Simulation summary

the loss of one H atom from adsorbed NH₂N to the Mo(321) surface, leaving NHN* and H* was studied in rev-vdW-DF2 (remark: not checked against measurements), where its reaction energy at infinite separation of the adsorbed species equals -0.56 eV.